formula & space group & method & result \\
\hline
Li2TlCoO4 & I-42m & r2SCAN+U & Tl 6s PDOS per atom integrated over occupied states 0.8; occupied Tl 6s band centre relative to the VBM -5.67 eV; Tl 6p PDOS per atom integrated over occupied states 0.8; occupied Tl 6p band centre relative to the VBM -3.36 eV; Co 3d PDOS per atom integrated over occupied states 6.8; occupied Co 3d band centre relative to the VBM -4.56 eV \\
orthorhombic IrRh2Cr & No. 38 & r²SCAN & Cr 3d PDOS per atom integrated over occupied states 4.9; mean energy of the filled chromium 3d states measured from the Fermi level -2.45 eV; Rh 4d PDOS per atom integrated over occupied states 8.2; mean energy of the filled rhodium 4d states measured from the Fermi level -3.29 eV; Ir 5d PDOS per atom integrated over occupied states 7.8; mean energy of the filled iridium 5d states measured from the Fermi level -3.69 eV \\
tetragonal Zn2LaSi2 & No. 123 & r²SCAN & La 5d PDOS per atom integrated over occupied states 2.6; mean energy of the filled lanthanum 5d states measured from the Fermi level -2.98 eV; La 4f PDOS per atom integrated over occupied states 0.2; mean energy of the filled lanthanum 4f states measured from the Fermi level -1.70 eV; Zn 3d PDOS per atom integrated over occupied states 9.9; mean energy of the filled zinc 3d states measured from the Fermi level -8.00 eV \\
tetragonal Mg2YGeN & No. 123 & r²SCAN & Y 4d PDOS per atom integrated over occupied states 2.1; mean energy of the filled yttrium 4d states measured from the Fermi level -3.38 eV; Ge 4s PDOS per atom integrated over occupied states 1.5; mean energy of the filled germanium 4s states measured from the Fermi level -8.79 eV; Ge 4p PDOS per atom integrated over occupied states 3.8; mean energy of the filled germanium 4p states measured from the Fermi level -2.44 eV \\